Task: estimate the HSE result for NaIrS<sub>2</sub> [R-3m].
Answer: theoretical smallest direct gap 2.304 eV